- Zr8N8Te3Se (space group Imm2): r²SCAN average distance between Te and its 12 nearest neighbours 3.224 Å